Simulation summary

yttrium nickel germanide (Y2Ni3Ge4) [Cmce, No. 64] was studied in DFT (r2SCAN), where its absorption cross section per particle volume (C_abs/V) for a small sphere immersed in water, 400 to 700 nm equals 16 μm²/μm³ and its absorption cross section per particle volume (C_abs/V) for a small sphere immersed in water, 700 to 1350 nm equals 5.2 μm²/μm³.

Within DFT (r2SCAN), francium sodium thallium fluoride (Fr2NaTlF6) [Fm-3m, No. 225] is found to have a bulk modulus B0 of 38 GPa.

Within DFT (r2SCAN), Zr2Ta4Sn3C3 [C2/c] is found to have a dNN(Ta–C) of 2.18 Å, a dNN(Zr–C) of 2.31 Å and a dNN(Ta–Sn) of 2.99 Å.

Within DFT (r2SCAN), calcium silver germanide (CaAg3Ge2) [Immm, No. 71] is found to have an occupation n_4d per Ag atom of 9.8, a mean energy of the filled silver 4d states measured from the Fermi level of -4.91 eV, an occupation n_4s per Ge atom of 1.6, a mean energy of the filled germanium 4s states measured from the Fermi level of -8.48 eV, an occupation n_4p per Ge atom of 3.5 and a mean energy of the filled germanium 4p states measured from the Fermi level of -2.70 eV.

Within r2SCAN+rVV10, bismuth aluminum sulfide (BiAlS2) [P3m1, No. 156] is found to have an unscreened plasma frequency of 4.98 eV, a r.m.s. Fermi speed of 13.1 ×10⁵ m/s, a ρ0 × λ of 26.1 ×10⁻¹⁶ Ω m², a smallest principal plasma frequency of 0.41 eV, a largest principal plasma frequency of 6.10 eV and a ρλ product along the best axis of 17.4 ×10⁻¹⁶ Ω m².

Within DFT (r2SCAN), intermetallic Mg3PtCu2 [P-3m1, No. 164] is found to have an ε2 at 0.5 eV excluding the intraband (Drude) term of 80, an ε2 at 0.75 eV excluding the intraband (Drude) term of 34, an ε2 at 1 eV excluding the intraband (Drude) term of 32, an ε2 at 1.25 eV excluding the intraband (Drude) term of 17, an ε2 at 1.5 eV excluding the intraband (Drude) term of 14 and an ε2 at 2 eV excluding the intraband (Drude) term of 12.

Ag6CrSiO8 [I41/amd] was studied in DFT (r2SCAN), where its absorption cross section per particle volume (C_abs/V) for a small sphere immersed in water, 400 to 700 nm equals 8.1 μm²/μm³ and its absorption cross section per particle volume (C_abs/V) for a small sphere immersed in water, 700 to 1350 nm equals 0.84 μm²/μm³.

Within DFT (r2SCAN), the 189Os Mössbauer resonance in lanthanum osmium arsenide (LaOs4As12) [Im-3, No. 204] is found to have an Os Mössbauer isomer shift with respect to the ¹⁸⁹Ir source of 0.47 mm/s.

Within r2SCAN+rVV10, C12H22O4 [P-1, No. 2] is found to have an energy above hull (E_hull) of 148 meV per atom, a cohesive energy (E_coh) of 4.39 eV/atom and a density ρ of 1.32 g cm⁻³.

thallium calcium cadmium fluoride (Tl2CaCdF6) [P4/mmm, No. 123] was studied in DFT (r2SCAN), where its mean Bader atomic volume of thallium equals 29.0 Å^3, its mean Bader atomic volume of calcium equals 11.1 Å^3, its mean Bader atomic volume of cadmium equals 13.5 Å^3 and its mean Bader atomic volume of fluorine equals 15.1 Å^3.

silver copper rhodium oxide (AgCuRhO4) [Imma, No. 74] was studied in r2SCAN+U, where its saturation magnetisation μ_0M_s equals 0.14 T and its P(EF) equals -90 %.

Within DFT (r2SCAN), intermetallic ZrNi2Au [I-4m2, No. 119] is found to have a heat of formation of -0.4 eV/atom.